{"compound": "W3MoSe6Te2", "space_group": "Imm2", "system": "neutral Mo-on-W antisite (next to 6 Se), 24-atom cell, from the pure elements", "method": "rSCAN", "remark": "doubtful: it includes the strain energy of another functional's geometry", "formation energy [eV]": -0.43}
{"compound": "Hf3Se2", "system": "neutral Se vacancy in a sheet, Hf-rich limit, 20-atom supercell", "method": "MACE-MPA-0 (machine-learned potential)", "formation energy [eV]": 1.39}